Calculated properties

atomic F adsorbed on α-quartz SiO2(0001) with 9.7 F per nm², coverage 0.70 per nm²
functional: ωB97M-V//r2SCAN+rVV10
remark: not checked against measurements; a bond of the surface opens
E_ad (negative values indicate attraction to the surface): -0.74 eV
adsorption energy with respect to 1/2 F2(g): 0.07 eV

SiMe3(NHSiMe3) adsorbed on amorphous Al2O3 with 7.2 OH per nm², molecular adsorption, coverage 0.45 nm⁻²
functional: r2SCAN+rVV10
remark: not checked against measurements; one small patch, and a learned potential made the glass; the surface is metastable, as it has a lower form
E_ad (negative values indicate attraction to the surface): -1.08 eV

Ru(CH2CHCHCH2)(PhEt) adsorbed on Ru(0001), PhEt: ethylbenzene
functional: rev-vdW-DF2
remark: this method missed its lab check
adsorption energy, with more negative values meaning stronger binding: -3.39 eV
formation energy E_f with respect to solid ruthenium and gaseous CH4 and H2: 9.69 eV

CF3COOH adsorbate on a bare silicon (100) substrate, p(2×2) buckled-dimer surface, molecular adsorption, coverage 0.85 nm⁻²
functional: r2SCAN+rVV10
remark: this method missed its lab check; at best metastable, as a reacted form is lower in r2SCAN+rVV10
E_ad (negative values indicate attraction to the surface): -2.04 eV

MoF6 adsorbed on amorphous HfO2 with 6.7 OH per nm², coverage 0.84 per nm², intact
functional: HSE06-D3//r2SCAN+rVV10
remark: not checked against measurements; partly dissociated, with a bond stretched by over 18%; one small patch, and a learned potential made the glass; a bond of the surface opens
E_ad (negative values indicate attraction to the surface): -2.16 eV